With DFT-r2SCAN, we obtain for cobalt aluminide (CoAl) in Pm-3m, no. 221 (pulled along [100] under a steady isostatic pressure of 4 GPa, otherwise free to deform, stress and strain zeroed after pressurization) (remark: run without spin, though a magnetic state lies lower at the highest stress; past the first instability in r2SCAN) a volumetric strain at a tensile strain of 42.5% of 15.3 %, a volumetric strain at a tensile strain of 45% of 16.6 %, a volumetric strain at a tensile strain of 47.5% of 18.1 %, a volumetric strain at a tensile strain of 50% of 19.4 %, a volumetric strain at a tensile strain of 52.5% of 20.9 % and a volumetric strain at a tensile strain of 55% of 22.2 %.
With DFT-r2SCAN, we obtain for IrAl3 in P6_3/mmc, no. 194 (Na3As prototype, [2-1-10] tensile loading, all other stresses zero) (remark: past the first instability in r2SCAN) a volumetric strain at a tensile strain of 5% of 2.1 %, a volumetric strain at a tensile strain of 7.5% of 3.6 %, a volumetric strain at a tensile strain of 10% of 5.2 %, a volumetric strain at a tensile strain of 12.5% of 7.0 %, a volumetric strain at a tensile strain of 15% of 8.7 % and a volumetric strain at a tensile strain of 17.5% of 10.4 %.
With DFT-r2SCAN, we obtain for Ni2Al3 in P-3m1 (D513 structure, in tension along [10-10], other stresses relaxed) a volumetric strain at a tensile strain of 1% of 0.6 %, a volumetric strain at a tensile strain of 2.5% of 1.4 %, a volumetric strain at a tensile strain of 5% of 2.8 %, a volumetric strain at a tensile strain of 7.5% of 4.1 %, a volumetric strain at a tensile strain of 10% of 5.3 % and a volumetric strain at a tensile strain of 12.5% of 6.4 %.
With DFT-r2SCAN, we obtain for indium(III) nitride (InN) in P6_3mc, no. 186 (wurtzite, uniaxial tension along [2-1-10], all other stress components relaxed) a volumetric strain at a tensile strain of 1% of 0.3 %, a volumetric strain at a tensile strain of 2.5% of 0.8 %, a volumetric strain at a tensile strain of 5% of 1.5 %, a volumetric strain at a tensile strain of 7.5% of 2.1 %, a volumetric strain at a tensile strain of 10% of 2.4 % and a volumetric strain at a tensile strain of 12.5% of 2.5 %.